Calculated properties

Task: estimate the DFT-LDA result for MgZnO2 (space group I-42d) (-0.75% biaxial strain in the (001) plane) (remark: doubtful).
Answer: hole effective mass m$_h$* harmonically averaged over directions 0.901 m_0